Computed values

formula & space group & case & observed & functional & result \\
\hline
calcium ferrite-type NaO4V2 & - & - & - & r2SCAN+U & ρ 4.42 g/cc; energy above the lowest-energy combination of other phases -4 meV atom⁻¹ \\
Cu2NbO3 & Pca21, #29 & - & - & DFT-r2SCAN & ρ 6.39 g/cc; energy above the lowest-energy combination of other phases 36 meV atom⁻¹; E_coh 5.57 eV atom⁻¹; N(EF) 0.15 per eV per atom \\
Fe2NiO6Si & Pna21, #33 & - & - & r2SCAN+U & ρ 4.71 g/cc; energy above the lowest-energy combination of other phases 66 meV atom⁻¹ \\
As & P-3m1, #164 & - & As (R-3m): cohesive energy 69 kcal/mol (0 K); As (gray arsenic (α), R-3m): density 5.73 g/cm³ & r2SCAN+rVV10 & ρ 4.94 g/cc; energy above the lowest-energy combination of other phases 8 meV atom⁻¹; E_coh 3.05 eV atom⁻¹; N(EF) 0.11 per eV per atom \\
B2Cs26P6Te7 & P-3, #147 & - & - & DFT-r2SCAN & ρ 4.07 g/cc; energy above the lowest-energy combination of other phases 83 meV atom⁻¹; E_coh 2.40 eV atom⁻¹ \\
Co3NbP2 & Pmmn, #59 & - & - & DFT-PBEsol & ρ 7.98 g/cc; N(EF) 0.66 per eV per atom \\
AlP2Sc & Pmm2, #25 & - & - & r2SCAN+rVV10 & ρ 2.83 g/cc; energy above the lowest-energy combination of other phases 52 meV atom⁻¹; E_coh 4.93 eV atom⁻¹; N(EF) 0.10 per eV per atom \\
S2Sb2Te & R3m, #160 & - & - & vdW-DF3-opt2 & ρ 5.42 g/cc; energy above the lowest-energy combination of other phases 24 meV atom⁻¹ \\
AgAs9Ga6 & F-43m, #216 & - & - & r2SCAN+rVV10 & ρ 5.37 g/cc; energy above the lowest-energy combination of other phases 133 meV atom⁻¹; E_coh 3.25 eV atom⁻¹; N(EF) 0.30 per eV per atom \\
BaFeP2Zn & P4/nmm, #129 & - & - & DFT-r2SCAN & ρ 5.26 g/cc; energy above the lowest-energy combination of other phases 13 meV atom⁻¹; E_coh 3.80 eV atom⁻¹; N(EF) 0.05 per eV per atom \\
AsTi & Fm-3m, #225 & - & - & r2SCAN+rVV10 & ρ 5.92 g/cc; energy above the lowest-energy combination of other phases 99 meV atom⁻¹; E_coh 4.97 eV atom⁻¹; N(EF) 0.62 per eV per atom \\
F6SnZr & C2/m, #12 & spin-restricted & F6SnZr (phase not stated): density 4.21 g/cm³ (298 K) & r2SCAN+rVV10 & ρ 5.06 g/cc; E_coh 5.32 eV atom⁻¹ \\